First-principles data

r2SCAN+rVV10 gives RbIrTaO₆ (space group Imm2, No. 44) a largest atomic magnetic moment of 1.01 μ_B, a saturation magnetisation μ_0M_s of 0.00 T and an E(lowest non-FM order) − E(FM) of -12 meV per magnetic atom.
r2SCAN meta-GGA predicts that Zr2SnN4 (space group Fd-3m) has a volumetric mass density of 6.25 g/cm^3, an E_compound − E_competing phases of 70 meV/atom, a cohesive energy of 5.97 eV atom⁻¹ and a D(EF) of 0.01 per eV per atom.